First-principles data

At the PBEsol level, Ti2PdZn (P4/mmm) (-3% biaxial strain in the (001) plane) shows a lattice constant a of 3.094 Å, a lattice constant c of 6.248 Å, a density of 7.429 g/cm³, a mean distance to the nearest neighbour of 2.684 Å, a shortest distance from Zn to its first shell of neighbours of 2.681 Å and a longest distance from Zn to its first shell of neighbours of 3.124 Å.
At the PBE level, monoclinic Pt4Ni4GeSi7 (Pm, No. 6) (-1.2% biaxial strain in the (001) plane) shows a longest distance from Ge to its first shell of neighbours of 2.695 Å and a strain normal to the (001) plane of 0.911 %.